According to r2SCAN+rVV10, rhombohedral CuSH (space group R3m, rhombohedral) has a mh* along the heaviest direction of 24.02 m_e, an energy separation to the next band at the valence band maximum of 0.08 eV, a minimum vertical separation between the two lowest conduction bands near the CBM of 4.17 eV, a minimum VB1–VB2 splitting over states near the VBM of 0.00 eV, an absolute CBM offset between spin channels of 0.00 eV and an absolute VBM offset between spin channels of 0.00 eV. At the hybrid DFT (HSE06) level, orthorhombic LiAl2VN4 (space group Pmn2_1, orthorhombic) shows a theoretical band gap of 3.84 eV. According to r2SCAN+rVV10, orthorhombic ThGe3 (space group Cmcm, orthorhombic) has a crystallographic density Dx of 8.44 g/cc, an energy relative to the most stable decomposition products of 51 meV atom⁻¹, a cohesive energy per atom of 5.10 eV/atom and a DOS at EF of 0.35 per eV per atom. According to DFT (r2SCAN), tetragonal ZrRhCu2 (space group I4/mmm, tetragonal) has a mean atomic volume of 14.4 Å3/atom.